DFT results

tetragonal W4Al (I4/m) by DFT-r2SCAN → formation enthalpy -0.01 eV per atom
tetragonal Ca3Sc (P4/nmm) by DFT-r2SCAN → formation enthalpy 0.04 eV per atom
hexagonal Zn2W3O8 (P6_3mc) by r2SCANh → formation enthalpy -1.98 eV per atom
orthorhombic GeBPO5 (P2_12_12_1), non-spin-polarized by r2SCAN+rVV10 → formation enthalpy -2.17 eV per atom
VCr3Al2 (P4mm) by DFT-r2SCAN → formation enthalpy -0.17 eV per atom
monoclinic NiSc2O5 (C2/m) by DFT-HSE06 → formation enthalpy -2.60 eV per atom
hexagonal Nb4P3N (P-6m2) by r2SCAN+rVV10 → formation enthalpy -1.10 eV per atom
triclinic Ca3Mg2Fe(CO3)6 (P-1) by r2SCAN+U → formation enthalpy -2.30 eV per atom
rhombohedral Ti2Al4C5 (R-3m) by DFT-r2SCAN → formation enthalpy -0.42 eV per atom
orthorhombic Ag4ZnS3 (Pca2_1) by r2SCAN+rVV10 → formation enthalpy -0.31 eV per atom
AgSb3Te2 (P-3m1) by r2SCAN+rVV10 → formation enthalpy -0.03 eV per atom
Bi2WO7 (Pca21) by r2SCAN+rVV10 → formation enthalpy -1.67 eV per atom
BaYNiO4 (P21/m) by r2SCAN+U → formation enthalpy -2.54 eV per atom
monoclinic YIF8 (P2_1), non-spin-polarized by r2SCAN+rVV10 → formation enthalpy -2.80 eV per atom
monoclinic BaCoInO4 (P2_1) by r2SCAN+U → formation enthalpy -1.98 eV per atom
orthorhombic Cs2AgBi (Cmcm) by r2SCAN+rVV10 → formation enthalpy -0.43 eV per atom
orthorhombic CrRuO5 (Immm) by r2SCAN+rVV10 → formation enthalpy -1.34 eV per atom
rhombohedral CoPt2IrTe6 (R3m) by DFT-PBEsol → formation enthalpy -0.27 eV per atom
monoclinic MgCoTe3 (P2_1) by r2SCAN+rVV10 → formation enthalpy -0.41 eV per atom
Rh2ZrS5 (P3) by r2SCAN+rVV10 → formation enthalpy -1.01 eV per atom
tetragonal NaCaAs (P4/nmm) by DFT-r2SCAN → formation enthalpy -1.02 eV per atom
Cs2HgO2 (I4/mmm) by DFT-r2SCAN → formation enthalpy -1.16 eV per atom
triclinic ScNiZn3Bi4 (P1) by r2SCAN+rVV10 → formation enthalpy -0.22 eV per atom
orthorhombic GaSi2 (Cmmm) by DFT-r2SCAN → formation enthalpy 0.06 eV per atom
trigonal Fe2SnGe (P-3m1) by DFT-r2SCAN → formation enthalpy 0.01 eV per atom
MgBeH4 (Pnma) by DFT-r2SCAN → formation enthalpy -0.17 eV per atom
In2GeSe5 (Cmc21) by r2SCAN+rVV10 → formation enthalpy -0.51 eV per atom
monoclinic TlBiO4 (P2_1/c) by DFT-r2SCAN → formation enthalpy -0.83 eV per atom
trigonal Sr3AuPO2 (P3) by DFT-r2SCAN → formation enthalpy -2.01 eV per atom
tetragonal Sc2InN2 (I4/mmm) by DFT-r2SCAN → formation enthalpy -1.49 eV per atom
orthorhombic CoZnPF (Cmc2_1) by r2SCAN+rVV10 → formation enthalpy -1.12 eV per atom
orthorhombic CaTi5Ag (Cmc2_1) by DFT-r2SCAN → formation enthalpy -0.05 eV per atom